First-principles data

We ran r2SCAN on Cs2U3RuO12 (space group R-3m) and found that its Vzz at the Cs nucleus is 0.91 ×10²¹ V/m², its electric field gradient asymmetry η at the cesium nucleus is 0.27, its Cs quadrupolar coupling constant CQ (absolute value) is 0.075 MHz, its Cs NQR frequency ν_NQR (highest line) is 0.016 MHz, its Vzz at the Ru nucleus is 8.42 ×10²¹ V/m² and its electric field gradient asymmetry η at the ruthenium nucleus is 0.01.
When orthorhombic Mg3Zr5 (space group Pmm2) is calculated with r2SCAN, the C11 is 120 GPa, the C12 is 20.8 GPa, the C13 is 63.4 GPa, the C22 is 128 GPa, the C23 is 60.5 GPa and the C33 is 75.8 GPa.